formula  space group  theory  density [g/cm³]  energy above competing phases [meV/atom]  cohesive energy [eV/atom]  states at Fermi level [per eV per atom]
yttrium hafnium boride YHf2B6  P6/mmm  r²SCAN  8.92  33  6.90  0.16